First-principles data

| crystal | space group | case | functional | remark | result | measured |
|---|---|---|---|---|---|---|
| La | P6/mmm | - | r2SCAN+rVV10 | - | net magnetic moment μ 0.00 μB per atom | - |
| Nb6I13F | Cc | - | r2SCAN+rVV10 | - | compression modulus 15 GPa | - |
| YZrNi2 | Amm2, #38 | (110) surface plane, without spin polarization | r²SCAN | - | work function Φ 3.03 eV | - |
| Li2GaAlTe2Se2 | Pc | - | HSE06+D3 | - | calculated smallest direct band-gap energy E_g,dir 3.01 eV; calculated band gap with SOC 2.69 eV; mass density 4.38 g/cm³; decomposition energy ΔE_d (compound minus competing phases) 36 meV atom⁻¹ | - |
| HgP2 | P63/mmc, #194 | - | QSGW with the vertex | - | bandgap E_g (QSGW + vertex) 0.81 eV; vertex-corrected QSGW direct band gap 1.01 eV | - |
| Hf3Ta2C5 | R-3m, #166 | (10-110) surface plane | r²SCAN | on (1 0 −1 10), N next to Hf, H to C | energy of dissociatively adsorbed NH3 with adjacent fragments, using the r²SCAN functional -0.52 eV | - |
| CoTe3 | Pnnm, #58 | (010) surface plane, slab: large | r²SCAN | - | *COOH adsorption energy ΔE from r2SCAN -0.12 eV; *HCOO adsorption energy ΔE from r2SCAN -0.28 eV; adsorption energy of COOH relative to that of HCOO at the r²SCAN level 0.16 eV | - |
| Na3Mg4Au3Sb2O12 | C2/m | - | r²SCAN | - | mass density 6.90 g/cm³; cohesive energy of the solid 4.37 eV atom⁻¹ | - |
| Ni2B (dinickel boride) | I4/mcm, #140 | (211) surface plane, slab: large | the study of adsorption in BEEF-vdW (on RPBE's structures) | - | BEEF-vdW error estimate for E_ads(H) 0.08 eV | - |
| Hf2TaSi2 | P4/mbm, #127 | - | r²SCAN | - | modulus of rigidity (G) 122 GPa; Young's modulus 297 GPa | - |
| AcNbO4 | P2/c, #13 | - | r2SCAN+rVV10 | - | cell volume per atom 14.6 A^3/atom | - |
| PdAl | Pnma | - | r²SCAN | - | formation energy from the elements -0.82 eV atom⁻¹ | PdAl (phase not stated): formation enthalpy -185 kJ/mol, or -0.958 eV/atom |